Calculated properties

Compound; Case; Functional; Remark; Quadrupole coupling C_Q of ¹¹⁵In [MHz]
In-Ga-Zn oxide (amorphous, 10:1:1 metal atomic ratio); In atom (bonded to 5 O at 2.02 to 2.22 Å), melt-quench model no. 2, without defects; HSE06 on r²SCAN geometries; "such values missed their lab check, which had only other elements; a learned potential made the glass"; -213
amorphous InGaZnO4; "In atom (bonded to 4 O and 1 H; to 5 O without the defect; 2.00 Å from the defect) at an O vacancy holding one H (charge +1; as H on metal; the missing O was bonded to 2 In and 1 Ga; nearest metals Ga at 1.9 Å, In at 2.1 Å, In at 2.7 Å, In at 3.5 Å and In at 3.6 Å)"; LAK on r²SCAN geometries; "such values missed their lab check, which had only other elements; a learned potential made the glass; the sign means little, as η is near 1"; -130